Simulation summary

Task: estimate the r2SCAN+rVV10 result for TiF4 adsorbed on amorphous HfO2 with 6.7 OH per nm² (coverage 0.84 per nm², intact) (remark: not checked against measurements; partly dissociated, with a bond stretched by over 18%; one small patch, and a learned potential made the glass; a bond of the surface opens).
Answer: adsorption energy, negative when adsorption is favourable -2.52 eV

Task: estimate the rev-vdW-DF2//r2SCAN+rVV10 result for hydroxylated α-Al₂O₃(0001) (15.3 bridging OH per nm²) with adsorbed MoCl₅ (non-dissociative adsorption, θ = 0.73 nm⁻²) (remark: not checked against measurements; at best metastable, as a reacted form is lower in r2SCAN+rVV10; a bond of the surface opens).
Answer: adsorption energy, negative when adsorption is favourable -0.97 eV

Q: What does ωB97M-V//r2SCAN+rVV10 give for the SiH₄/anatase TiO₂(001) adsorption system with a bare substrate (non-dissociative adsorption, θ = 0.78 nm⁻²) (remark: not checked against measurements; the real surface's reconstruction is left out; at best metastable, as a reacted form is lower in r2SCAN+rVV10)?
A: The adsorption energy, negative when adsorption is favourable is -1.14 eV.

Task: estimate the rev-vdW-DF2//r2SCAN+rVV10 result for SiH4 adsorbed on α-cristobalite SiO2(101) with 4.9 Cl per nm² (coverage 0.61 per nm², intact) (remark: not checked against measurements).
Answer: adsorption energy, negative when adsorption is favourable -0.19 eV

Task: estimate the RPA@PBEsol//r2SCAN+rVV10 result for AlMe2Cl adsorbed on graphite(0001) (non-dissociative adsorption, θ = 0.77 nm⁻²) (remark: not checked against measurements; counts from the monomer, though the vapour can be largely dimers).
Answer: adsorption energy, negative when adsorption is favourable -0.45 eV

Task: estimate the HSE06-D3//r2SCAN+rVV10 result for SiHCl₃(ads) on β-Si₃N₄(0001), surface termination 6.0 OH/nm² + 6.0 NH/nm² (non-dissociative adsorption, θ = 0.67 nm⁻²) (remark: not checked against measurements; the surface is metastable, as it has a lower form).
Answer: adsorption energy, negative when adsorption is favourable -0.54 eV

Task: estimate the r2SCAN+rVV10 result for N₂ adsorbate on the clean (110) surface of molybdenum (non-dissociative adsorption, θ = 0.89 nm⁻²) (remark: this method missed its lab check).
Answer: adsorption energy, negative when adsorption is favourable -1.80 eV

Task: estimate the r2SCAN+rVV10 result for Hf(NMe2)4 adsorbed on bare TiN(100) (non-dissociative adsorption, θ = 0.86 nm⁻²) (remark: this method missed its lab check).
Answer: adsorption energy, negative when adsorption is favourable -3.03 eV

Task: estimate the r2SCAN+rVV10 result for HfI₄ adsorbed on the clean, buckled-dimer Si(100)-p(2×2) surface (non-dissociative adsorption, θ = 0.85 nm⁻²) (remark: this method missed its lab check).
Answer: adsorption energy, negative when adsorption is favourable -2.31 eV

Q: What does r2SCAN+rVV10//rev-vdW-DF2 give for SiClI3 adsorbed on Si-terminated C49-TiSi2(021) (axes a < c < b) (remark: the same calculation in rev-vdW-DF2 missed its lab check; some starts fell apart, so it may be short-lived)?
A: The surface binding energy of the adsorbate, E_b (negative if bound) is -0.59 eV and the ΔE_form (ref. HCl(g), SiH₄(g), HI(g), H₂(g)) is -3.45 eV.

Q: What does RPBE-D3//r2SCAN+rVV10 give for O₂ on an a-InGaZnO₄ surface with an OH density of 6.9 nm⁻² (non-dissociative adsorption, θ = 0.86 nm⁻²) (remark: not checked against measurements; one small patch, and a learned potential made the glass; the surface is metastable, as it has a lower form)?
A: The adsorption energy, negative when adsorption is favourable is -0.13 eV.

Task: estimate the rev-vdW-DF2 result for HI on θ = 0.25 ML O (hcp hollows, 2×2) on Ru(0001) (non-dissociative adsorption, θ = 0.99 nm⁻²) (remark: not checked against measurements; at best metastable, as a reacted form is lower in r2SCAN+rVV10).
Answer: adsorption energy, negative when adsorption is favourable -0.92 eV